Mg₂PtSi, slab model of the (101̄0) surface, thickness t ≈ 7 Å (ordered-cell indices), In substitution at the outermost Mg sites by AM05 → calculated band-gap energy 0.00 eV
Al₃As₃Ga₂P₂ (Cm, monoclinic), (010)-oriented surface, slab thickness = 5.9 Å by SCAN → EA 5.08 eV
CaSSrTe (R3m, rhombohedral) by DFT (PBEsol) (remark: doubtful: it includes the strain energy of another functional's geometry) → formation energy per atom -1.90 eV atom⁻¹
CuKNa₄Sb₂ (R3̄m, rhombohedral) by DFT (PBEsol) → formation energy per atom -0.33 eV atom⁻¹
MoSeTe (P2₁/m, monoclinic), 2D form, 1-layer by DFT (LDA) (remark: doubtful: it includes the strain energy of another functional's geometry) → formation energy per atom -0.38 eV atom⁻¹
ordered Cd₀.₅Zn₀.₅O (Pmn2₁, orthorhombic), (100)-oriented surface, slab thickness = 8.5 Å by PBEsol+D3(BJ) → surface energy per unit area 1.39 J m⁻²
MgCd2ZnTe4 (I-4) by PET-OMat-S (machine-learned potential) → isotropic shear modulus μ (Hill approximation) 14.78 GPa, aggregate Young's modulus Y (VRH) 38.99 GPa, stiffness matrix element C11 47.76 GPa, stiffness matrix element C12 29.81 GPa, stiffness matrix element C13 29.84 GPa, stiffness matrix element C33 48.03 GPa
TiCu (P-6m2), (11-20) surface, 4.1 Å film by DFT (PBE) → surface energy per unit area 1.52 J m⁻²
ordered CdS₀.₂₅Se₀.₇₅ (P3m1, trigonal), Bi_Se center (site 2 of 3), site fraction 1/12 by DFT (r2SCAN) → cell parameter a 4.300 Å, lattice parameter c 14.23 Å, mean distance between the dopant and its 4 nearest neighbours 2.826 Å, volume change per atom 1.603 %
B2 CuY, (110)-oriented surface, slab thickness = 12.1 Å by DFT (r2SCAN) → electron work function 3.25 eV
SrAlSi (P-6m2), (11-20) surface, 8.5 Å film by WC → density of states within about 0.2 eV of the Fermi energy 0.477 states/eV per atom
AsBiGaIn (Pmm2, orthorhombic), V_Bi⁰ center, biaxial ε∥ = +2.4% on (100) ≡ {100}_tet, 32 atoms/cell, μi from the pure elements by DFT (PBE) → formation energy E_f 1.14 eV
AlAs₅GaIn₃ (Cm, monoclinic) by DFT (PBEsol) → V/N 25.9 Å3/atom
C₂NbV (R3̄m, rhombohedral), v_Nb⁰ center, 28-atom supercell, referenced to the pure elements by PET-MAD-S 1.6 (machine-learned potential) → formation energy E_f 4.61 eV
BrCdNZn (R3m, rhombohedral) by revPBE+D3(BJ) → V/N 16.3 Å3/atom
Ge₅Pb₃Sn₂ (C2, monoclinic) by DFT (PBEsol) → density of states within about 0.4 eV of the Fermi energy 0.138 states/eV per atom